First-principles data

LDA run on ScCuSn in F-43m finished: D(E) averaged from about 0.2 eV below to about 0.2 eV above EF = 0.158 states/eV per atom, Fermi velocity averaged over the Fermi surface = 3.822 10⁵ m/s, shear modulus (VRH average) = 63.93 GPa, Young's modulus (Voigt–Reuss–Hill average) = 159.6 GPa, single-crystal elastic constant C11 = 189.2 GPa, single-crystal elastic constant C12 = 63.83 GPa
MS2 run on hexagonal TaVC2 in P-6m2, no. 187 finished: D(E) averaged from about 0.2 eV below to about 0.2 eV above EF = 0.561 states/eV per atom, Fermi velocity averaged over the Fermi surface = 4.491 10⁵ m/s
revPBE run on trigonal HfWVC3 in P3m1, no. 156 finished: D(E) averaged from about 0.2 eV below to about 0.2 eV above EF = 0.457 states/eV per atom
GGA-PBEsol run on hcp elemental magnesium in P63/mmc, no. 194 finished: D(E) averaged from about 0.2 eV below to about 0.2 eV above EF = 0.428 states/eV per atom, Drude plasma energy ħω_p averaged over directions = 7.704 eV, ħω_p,ab = 7.540 eV, ħω_p,c = 8.020 eV, (ρλ)_avg over directions = 9.610 10⁻¹⁶ Ω m², ab-plane ρ × λ = 9.828 10⁻¹⁶ Ω m²
r²SCAN run on B2 ruthenium monoaluminide finished: D(E) averaged from about 0.2 eV below to about 0.2 eV above EF = 0.758 states/eV per atom, Fermi velocity averaged over the Fermi surface = 5.805 10⁵ m/s, Drude plasma energy ħω_p averaged over directions = 7.984 eV, (ρλ)_avg over directions = 5.621 10⁻¹⁶ Ω m²
TPSS run on TaNbC in P3m1 finished: D(E) averaged from about 0.2 eV below to about 0.2 eV above EF = 0.281 states/eV per atom, Fermi velocity averaged over the Fermi surface = 3.565 10⁵ m/s
GGA-PBE run on rhombohedral sodium titanium disulfide in R-3m, no. 166 finished: D(E) averaged from about 0.2 eV below to about 0.2 eV above EF = 0.664 states/eV per atom, Fermi velocity averaged over the Fermi surface = 2.906 10⁵ m/s
GGA-PBE run on CrB-type yttrium monosilicide finished: D(E) averaged from about 0.2 eV below to about 0.2 eV above EF = 0.537 states/eV per atom
GGA-PBEsol run on trigonal AuCuGe2 in P-3m1, no. 164 finished: D(E) averaged from about 0.2 eV below to about 0.2 eV above EF = 0.331 states/eV per atom, Fermi velocity averaged over the Fermi surface = 10.18 10⁵ m/s, shear modulus (VRH average) = 29.65 GPa, Young's modulus (Voigt–Reuss–Hill average) = 81.49 GPa, single-crystal elastic constant C11 = 134.2 GPa, single-crystal elastic constant C12 = 100.2 GPa
optB88-vdW run on cubic SrBi3 in Pm-3m, no. 221 (remark: doubtful) finished: D(E) averaged from about 0.2 eV below to about 0.2 eV above EF = 0.516 states/eV per atom, Fermi velocity averaged over the Fermi surface = 8.804 10⁵ m/s
GGA-PBEsol run on TaPt2Al in P4/mmm finished: D(E) averaged from about 0.2 eV below to about 0.2 eV above EF = 0.648 states/eV per atom, Fermi velocity averaged over the Fermi surface = 4.577 10⁵ m/s, shear modulus (VRH average) = 67.72 GPa, Young's modulus (Voigt–Reuss–Hill average) = 185.2 GPa, single-crystal elastic constant C11 = 281.6 GPa, single-crystal elastic constant C12 = 191.5 GPa
GGA-PBEsol run on L12 Zr3Al, at 8 GPa finished: D(E) averaged from about 0.2 eV below to about 0.2 eV above EF = 0.668 states/eV per atom, Fermi velocity averaged over the Fermi surface = 3.769 10⁵ m/s, Drude plasma energy ħω_p averaged over directions = 4.090 eV, (ρλ)_avg over directions = 13.61 10⁻¹⁶ Ω m²
GGA-PBEsol run on trigonal Cu2Al3 in P-3m1, no. 164 finished: D(E) averaged from about 0.2 eV below to about 0.2 eV above EF = 0.246 states/eV per atom, Drude plasma energy ħω_p averaged over directions = 6.171 eV, ħω_p,ab = 6.371 eV, ħω_p,c = 5.751 eV, (ρλ)_avg over directions = 13.05 10⁻¹⁶ Ω m², ab-plane ρ × λ = 12.47 10⁻¹⁶ Ω m²
GGA-PBE run on hexagonal TaV2N3 in P-6m2, no. 187 (remark: doubtful) finished: D(E) averaged from about 0.2 eV below to about 0.2 eV above EF = 0.121 states/eV per atom
r²SCAN run on trigonal InTiAlP3 in P3m1, no. 156 finished: D(E) averaged from about 0.2 eV below to about 0.2 eV above EF = 0.322 states/eV per atom, spin polarisation in the vicinity of the Fermi level = 92.04 %, largest local magnetic moment (spin contribution) = 0.777 μ_B
GGA-PBE run on trigonal Zr2HfN3 in P-3m1, no. 164 finished: D(E) averaged from about 0.2 eV below to about 0.2 eV above EF = 0.314 states/eV per atom
GGA-PBE run on CaF2-type platinum dialuminide finished: D(E) averaged from about 0.2 eV below to about 0.2 eV above EF = 0.398 states/eV per atom, Fermi velocity averaged over the Fermi surface = 9.858 10⁵ m/s
r²SCAN run on gamma-vanadium dihydride finished: D(E) averaged from about 0.2 eV below to about 0.2 eV above EF = 0.448 states/eV per atom, Fermi velocity averaged over the Fermi surface = 3.559 10⁵ m/s
GGA-PBEsol run on trigonal CaZn2Sb2 in P-3m1, no. 164, at 1.5 GPa finished: D(E) averaged from about 0.2 eV below to about 0.2 eV above EF = 0.048 states/eV per atom
GGA-PBEsol run on hexagonal VNbN2 in P-6m2, no. 187, in the HfNbN2 lattice finished: D(E) averaged from about 0.2 eV below to about 0.2 eV above EF = 0.425 states/eV per atom, Fermi velocity averaged over the Fermi surface = 2.788 10⁵ m/s, Drude plasma energy ħω_p averaged over directions = 2.896 eV, ħω_p,ab = 2.779 eV, ħω_p,c = 3.116 eV, (ρλ)_avg over directions = 17.99 10⁻¹⁶ Ω m²
WC run on hexagonal TaVCN in P-6m2, no. 187 finished: D(E) averaged from about 0.2 eV below to about 0.2 eV above EF = 0.482 states/eV per atom, Fermi velocity averaged over the Fermi surface = 4.694 10⁵ m/s
PW91 run on A15 V3Si in Pm-3n finished: D(E) averaged from about 0.2 eV below to about 0.2 eV above EF = 1.536 states/eV per atom
GGA-PBEsol run on rock-salt lanthanum monotelluride finished: D(E) averaged from about 0.2 eV below to about 0.2 eV above EF = 0.694 states/eV per atom, Fermi velocity averaged over the Fermi surface = 6.363 10⁵ m/s, Drude plasma energy ħω_p averaged over directions = 4.968 eV, (ρλ)_avg over directions = 13.68 10⁻¹⁶ Ω m²
GGA-PBE run on tetragonal NiAgAl in I4mm, no. 107, in the NiCuAl lattice finished: D(E) averaged from about 0.2 eV below to about 0.2 eV above EF = 0.371 states/eV per atom, Fermi velocity averaged over the Fermi surface = 7.884 10⁵ m/s
revTPSS run on hexagonal osmium in P63/mmc, no. 194 finished: D(E) averaged from about 0.2 eV below to about 0.2 eV above EF = 0.580 states/eV per atom, Fermi velocity averaged over the Fermi surface = 8.071 10⁵ m/s
GGA-PBE run on cubic LaZn in Pm-3m, no. 221, -1.5% (110) biaxial strain, out-of-plane dimension fixed finished: D(E) averaged from about 0.2 eV below to about 0.2 eV above EF = 0.973 states/eV per atom, Fermi velocity averaged over the Fermi surface = 4.589 10⁵ m/s
revPBE run on β-W-type Nb3In finished: D(E) averaged from about 0.2 eV below to about 0.2 eV above EF = 1.604 states/eV per atom
GGA-PBE run on tetragonal HfZr2AlN4 in I-4m2, no. 119 finished: D(E) averaged from about 0.2 eV below to about 0.2 eV above EF = 0.203 states/eV per atom
r²SCAN run on tetragonal YAu2 in I4/mmm, no. 139, in the ScAu2 lattice finished: D(E) averaged from about 0.2 eV below to about 0.2 eV above EF = 0.310 states/eV per atom, Fermi velocity averaged over the Fermi surface = 7.188 10⁵ m/s
r²SCAN run on hexagonal platinum monogermanide in P63mc, no. 186 (remark: doubtful) finished: D(E) averaged from about 0.2 eV below to about 0.2 eV above EF = 0.302 states/eV per atom, Fermi velocity averaged over the Fermi surface = 6.344 10⁵ m/s
vdW-DF2 run on L12 TaCo3 in Pm-3m, no. 221 finished: D(E) averaged from about 0.2 eV below to about 0.2 eV above EF = 0.875 states/eV per atom, Fermi velocity averaged over the Fermi surface = 2.753 10⁵ m/s
GGA-PBE run on alpha-elemental tin in Fd-3m, no. 227 (remark: doubtful) finished: D(E) averaged from about 0.2 eV below to about 0.2 eV above EF = 0.084 states/eV per atom